Computed values

PdGe4 in P3121, trigonal by LDA (remark: doubtful: it includes the strain energy of another functional's geometry) -> ΔHf -0.1 eV/atom
MoW3S3Se5 in P3m1 by rev-vdW-DF2 -> ΔHf -0.7 eV/atom
BeAg2PbS4 in I-42m by PET-MAD-S 1.6 (machine-learned potential) -> ΔHf -0.4 eV/atom
Al2Ga2PAs3 in F-43m by PET-OMAD-S (machine-learned potential) -> ΔHf -0.4 eV/atom